First-principles data

Mg4TaNbN6 in C2 by TPSS (remark: doubtful: it includes the strain energy of another functional's geometry) -> mixing enthalpy with respect to C2/c Mg2TaN3 and C2/c Mg2NbN3 0.134 meV per atom